Compound	Space group	Case	Method	Remark	Result
isolated neutral Ga–Nb atom pair	-	lowest electronic state found, classical scattering by the repulsive part of the potential, by centre-of-mass energy	scalar-relativistic PBE0	not checked against measurements	MTCS at 100 eV 4.25 Å²; MTCS at 300 eV 2.62 Å²; MTCS at 1000 eV 1.43 Å²; MTCS at 3000 eV 0.768 Å²
a-Si₃N₄	-	one Ar atom, at one cell's bottleneck, in a ring of 5 Si and 5 N atoms, centred 2.03 Å from the nearest atom of the undisturbed glass, closest contact Ar to Si 2.40 Å	rev-vdW-DF2 on r²SCAN+rVV10 geometries	not checked against measurements; a learned potential made the glass; bonds of the glass change	activation energy of permeability (peak of the lowest-barrier path across the glass, gas-phase reference) 6.50 eV; overall diffusion barrier along the optimal minimum-energy path (MEP) through the glass, referenced to the lowest-energy site 5.51 eV
hafnium zirconate	Pc	V_O defect, polar orthorhombic phase, Hf and Zr in alternate (001) planes, charge +1, spin 1/2, on the O site with 1 Hf and 2 Zr at a mean 2.11 Å, about C1 symmetry, nucleus: Zr with 6 O at 2.01 to 2.25 Å, 3.94 Å from the atom with the most spin	r²SCAN on HSE06 geometries	-	quadrupolar coupling constant of ⁹¹Zr -40.7 MHz; spin density integrated over the atom's Voronoi cell 0.149 electrons
gaseous ethyldimethylamine (NEtMe2)	-	C atom (bonded to 2 H, N and C), isolated molecule	RPBE ΔSCF on r²SCAN+rVV10 geometries	-	E_B(C 1s) (E_vac = 0, calibrated to one experimental line) 291.16 eV; C 1s binding energy shift relative to C bonded to 4 H in gas-phase CH₄ 0.32 eV
gaseous Co(tmeda)ClI	-	tmeda: tetramethylethylenediamine	ωB97X-D3(BJ)	-	dipole moment 9.30 D
decomposition of adsorbed CHCHCHCHCHCHCCH to adsorbed CHCHCHCHCCH and adsorbed C₂H₂ on Al-terminated θ-CuAl₂(001)	-	-	r²SCAN+rVV10//rev-vdW-DF2	not checked against measurements	reaction energy E_rxn, non-interacting separate adsorbates -0.22 eV
P substituting for Cu at the coincidence interface of Al-terminated θ-CuAl2(001) with TiN(001)	-	one solute atom per 0.72 nm², matched at 1:4 surface cells, rotated by 0°, TiN strained by 0.3% and 0.3%	r²SCAN	not checked against measurements; an idealized interface, with no sites tried inside the TiN; the solute relaxes over 1 Å off that site	energy of the solute at its most stable segregation site minus that on a substitutional site in bulk CuAl₂ -0.15 eV
Sc₃Ni₄Si₄	Immm	r2SCAN structure, axes a < b < c	LAK	-	⟨v_F⟩ 3.60 ×10⁵ m/s
Cr adatom on free-standing monolayer 2H-MoTe₂	-	-	HSE	the same atoms are lower as another defect; such values missed their lab check	E(+/0) - E_VBM 0.89 eV; donor ionization energy (+/0) 0.68 eV; vacuum-referenced (+1/0) charge transition level -4.33 eV
B at the Σ17 (530)[001] symmetric tilt boundary in bcc Mo	-	one solute atom per 0.87 nm²	r²SCAN	only its sign was checked against measurements	Rice-Wang change in work of separation per solute atom, solute at its most stable site on either fracture surface (negative if embrittling) 0.17 eV; ΔW_sep per unit area with the solute on its preferred fracture surface, at the most stable site 0.03 J/m2
non-crystalline In–Ga–Zn oxide with [In]:[Ga]:[Zn] = 3:1:2	-	O atom (of those within 4 Å) whose 1s level changes most at an O vacancy (charge +2)	r²SCAN	such values missed their lab check; a learned potential made the glass; some sites include a lasting rearrangement of the glass	size of the quadrupole coupling C_Q of ¹⁷O (mean over the 3 sites where it's bonded to 3 In) 5.17 MHz; size of the quadrupole coupling C_Q of ¹⁷O (mean over the 3 sites where it's bonded to 1 In, 1 Ga and 1 Zn) 3.60 MHz
F⁻ coordination to aqueous [GaF₃(H₂O)₃] forming [GaF₄(H₂O)₂]⁻ with loss of H₂O	-	-	ωB97M-V/SMD//B3LYP-D4 with 12 explicit outer waters	this method missed its lab check; the method's mean absolute error on like measurements is 1.8 log units	log10 K_assoc at T = 25 °C 2.0; Δ_rG⦵(25 °C) -11.2 kJ/mol
low-density a-InGaZnO₄ (ρ = 5.24 g/cm³)	-	Ga atom (bonded to 4 O; 3.97 Å from the defect) at an O vacancy (charge 0; the missing O was bonded to 2 In and 2 Zn; nearest metals In at 1.7 Å, Zn at 1.9 Å, In at 2.1 Å, Zn at 2.1 Å and Ga at 3.4 Å)	r²SCAN	such values missed their lab check; a learned potential made the glass	⁷¹Ga quadrupolar coupling constant C_Q 15.8 MHz; asymmetry parameter η of the electric field gradient tensor 0.83
gaseous Ti(MeCp)(NEtMe)3	-	-	PBE0-D3(BJ)	-	dipole moment 0.31 D; HOMO level -5.57 eV; theoretical frontier orbital energy gap 4.90 eV; zero-point vibrational energy 1166.1 kJ/mol; S°(298 K) 683 J/(mol K); harmonic frequency of the mode with the highest IR intensity 2978 cm-1
oxygen vacancy near the a-Al₂O₃/a-SiO₂ interface	-	3.1 Å into the amorphous SiO2 from interface 1, at a site bonded to 2 Si	HSE	one site in one model; a metastable level; includes a wider rearrangement of the stack; this method missed its lab check; includes rebonding	vertical transition level relative to the a-Al₂O₃ valence band maximum, q = +1 → 0 5.55 eV; reorganisation energy released in charge state 0 after vertical charge transition from +1 4.34 eV; mass-weighted distortion ΔQ (+1/0) 20.4 amu^½ Å
gas-phase reaction Al(acac)I2 → Al(acac)I + I	-	acac: acetylacetonate	CCSD(T)//PBE0-D3(BJ)	not checked against measurements	ΔH_rxn at 298 K 365.5 kJ/mol
isolated neutral Kr–Os atom pair	-	lowest electronic state found	scalar-relativistic r²SCAN	-	HOMO level at 0.8 Å separation -5.78 eV; HOMO level at 0.9 Å separation -5.64 eV; HOMO level at 1 Å separation -4.83 eV; HOMO level at 1.1 Å separation -5.25 eV; HOMO level at 1.2 Å separation -5.06 eV; HOMO level at 1.3 Å separation -5.00 eV
m-hafnium dioxide	-	Tiᵢ defect, charge +1, spin 1/2, about Ci symmetry, nucleus: Ti with 6 O at 2.02 to 2.52 Å and 2 Hf at 2.51 Å, part of the defect and with the most spin	HSE	transition-metal guests' couplings missed their lab check; much of the isotropic part may be the PAW potential's error; the orbital term is left out, and may be large	smallest-magnitude principal value of the ⁴⁷Ti hyperfine tensor 10.0 MHz; intermediate-magnitude principal value of the ⁴⁷Ti hyperfine tensor -11.7 MHz; largest-magnitude principal value of the ⁴⁷Ti hyperfine tensor 16.8 MHz; core correction A_1c to the isotropic ⁴⁷Ti HFCC 38.0 MHz
copper	Fm3̄m	Ta on Cu's site at the 1/2⟨110⟩ edge dislocation, Burgers vector 1/2⟨110⟩, line along ⟨112⟩, glide plane (111), one defect per 8.7 Å of line	r²SCAN on PBEsol geometries	this method missed its lab check	defect–dislocation interaction energy, with attraction counted as positive 0.32 eV
clean C54-TiSi₂(001)	-	reaction Hf(NMe2)4 → C8H23HfN4* + H* (by C-H scission; Hf(NMe2)4 = tetrakis(dimethylamido)hafnium) at a full inhibitor layer of butanal (bound by butanal → C4H7O* + H*; 3.8 per nm²), less one molecule per cell,, 1.57 nm² cell, gas at 10 Pa	transition-state theory on optB88-vdW//r²SCAN+rVV10	not checked against measurements; the inhibitors move aside, over an unknown barrier; the slab has a lower form; with estimated vibrations	Arrhenius activation energy of the reaction from the adsorbed state at 250 °C 1.31 eV; log k (base 10, k in s⁻¹) for the surface reaction from the adsorbed state at 250 °C -4.5; log10 of the reaction probability at 250 °C -11.1
gaseous AlF3(SMe2)⁺	-	doublet, in loosely held pieces, cation of: (dimethyl sulfide)trifluoroaluminium	ωB97X-D3(BJ)	-	Hirshfeld partial charge on aluminum 0.89 e; Hirshfeld charge per F atom -0.27 e; integrated spin density on the Al atom (Hirshfeld partitioning) 0.00; lowest Hirshfeld spin population among the fluorine atoms 0.00; highest Hirshfeld-partitioned spin population at a single F center 0.02
Cl⁻ coordination to aqueous [AuCl₃(H₂O)] forming [AuCl₄]⁻ with loss of H₂O	-	-	r²SCAN-D4/SMD//B3LYP-D4 with no outer waters	the same calculation in ωB97M-V/SMD missed its lab check; the method's mean absolute error on like measurements is 8.8 log units	log10 K_assoc at T = 25 °C 17.0
gaseous Co(OH)⁻	-	quartet, anion of: hydroxocobalt	r²SCAN-D4//ωB97X-D3(BJ)	the doublet is spin-contaminated, so the true gap may differ much	electronic spin-state splitting E_doublet − E_quartet 0.48 eV
slab model of the orthorhombic Pca21 ZrO₂ (101) surface (free-standing, 8 cation layers)	-	polar axis c, with 1 H2O taken up on each face and 1 × (H⁺ taken off on the positive face and H⁺ added on the negative face) per 37 Å² cell	one-shot HSE06 on r²SCAN+rVV10 orbitals and geometries	not checked against measurements; sensitive to the arrangement of H; the k-mesh can miss a band edge	ionization energy (IE) of the surface toward which the polarization points 6.98 eV; ionisation energy I of the surface with negative bound charge 7.41 eV; electron affinity of the positive polar surface 1.60 eV; depth of the conduction band minimum below the vacuum level of the negative polar face 2.03 eV; theoretical energy band gap (counting any surface states) 5.38 eV
amorphous SiO₂ surface bearing 4.1 OH groups per nm²	-	Mo(CO)6 adsorbed on a full inhibitor layer of 1,2,4-triazole (bound by triazole + OH* → C2H2N3* + H2O; 3.4 per nm²), less one molecule per cell,, 1.45 nm² cell	transition-state theory on HSE06-D3(BJ)//r²SCAN+rVV10	not checked against measurements; one patch of a glass that a learned potential made; the slab has a lower form; with estimated vibrations	E_a(molecular desorption, 250 °C) in the Arrhenius rate law 0.62 eV; decadic logarithm of the molecular desorption rate constant in s⁻¹ at 150 °C 9.0; decadic logarithm of the molecular desorption rate constant in s⁻¹ at 250 °C 10.5; decadic logarithm of the molecular desorption rate constant in s⁻¹ at 350 °C 11.4
polar orthorhombic (Pca21) HfO2 with Be on 9.38% of the cation sites and compensating vacancies on 4.69% of the O sites	-	stress-free, one quasi-random Hf29Be3O61 cell, single domain, axis 1 the long one and 3 along the polarization as counted from fluorite	r²SCAN	not checked against measurements; the polar phase is strongly distorted; a more distorted form of the stress-free polar phase is lower	33 component of the piezoelectric strain tensor d -1.0 pm/V; 31 component of the piezoelectric strain tensor d -2.4 pm/V; 32 component of the piezoelectric strain tensor d -1.7 pm/V; 15 component of the piezoelectric strain tensor d -0.7 pm/V; 24 component of the piezoelectric strain tensor d 8.5 pm/V; effective d33,f of a film clamped by its substrate, along c -2.13 pm/V
hexagonal molybdenum monophosphide	-	r2SCAN structure	HSE	-	G/A (ballistic) across (0001) 0.703 ×10¹⁵ S/m²; G/A (ballistic) across (101̄0) 0.580 ×10¹⁵ S/m²; G/A (ballistic) across (112̄0) 0.583 ×10¹⁵ S/m²; G/A (ballistic) across (101̄1) 0.656 ×10¹⁵ S/m²
amorphous In-Ga mixed oxide with a molar In-to-Ga ratio of 1:1	-	12 O atoms (those within 4 Å of the defect) at interstitial H (charge -1; as H on metal; nearest metals Ga at 1.6 Å, Ga at 2.5 Å, Ga at 2.5 Å, In at 2.9 Å and Ga at 3.2 Å)	r²SCAN	not checked against measurements; a learned potential made the glass; usually not the lowest form at this charge; without the cell's charged background, about 0.2 eV higher per unit of positive charge	average O 1s XPS binding-energy shift (initial-state approximation, referenced to the same atoms without the defect) 0.01 eV
amorphous In-Zn mixed oxide with a molar In-to-Zn ratio of 1:5	-	Zn atom (bonded to 5 O; 3.51 Å from the defect) at interstitial H (charge +1; as a hydroxyl; nearest metals Zn at 2.4 Å, Zn at 2.5 Å, Zn at 2.5 Å, Zn at 2.6 Å and Zn at 2.7 Å)	r²SCAN	not checked against measurements; a learned potential made the glass; includes a lasting rearrangement of the glass; without the cell's charged background, about 0.2 eV higher per unit of positive charge; with the core hole its sign may differ	initial-state Zn 1s core-level binding energy shift relative to the Zn average in the defect-free film -0.19 eV; ΔE_B(Zn 1s, initial state) with respect to the same site in the defect-free cell 0.09 eV
bare W(110)	-	full inhibitor layer of acetylacetone (enol) (bound by Hacac → C5H7O2* + ½ H2), 1.48 nm² cell, 2.7 molecules per nm²	r²SCAN+rVV10	this form may be reached only by further steps	diameter of the largest gap after removing the most weakly bound molecule 5.1 Å; van der Waals footprint of the molecules as a fraction of the surface area 0.91; diameter of the largest opening between the molecules 1.3 Å; mean h_top of the molecules, measured from the surface 4.1 Å
LuNiGa2	Cmcm	axes a < c < b	r²SCAN	-	lattice parameter a 4.061 Å; lattice constant b 9.789 Å; cell length c 6.532 Å
gas-phase reaction SeCl2 + H2O → SeCl(OH) + HCl	-	-	r²SCAN-D4//PBE0-D3(BJ)	not checked against measurements; the barrier from the reactants' complex may be much higher	ΔH^‡ at 298 K for one step, referenced to isolated reactants 61.8 kJ/mol